Simulation summary

Compound; System; Functional; Remark; Core-level Hf 4f7/2 binding energy (from the vacuum level of the adsorbate-free surface, calibrated to one measured line) [eV]
pristine (-111) facet of m-HfO₂; "surface Hf atom (bonded to 6 O, and to N of the adsorbate; 0.8 Å below the adsorbate-free surface's top heavy atom; one of 2 alike) beside intact adsorbed Hf(NEtMe)4, coverage 0.76 per nm²"; r2SCAN ΔSCF on r2SCAN+rVV10 geometries; "its lab check passed, but had no case like this; its calibration, in a metal, may not carry over; less sure for a transition metal in a compound"; 21.32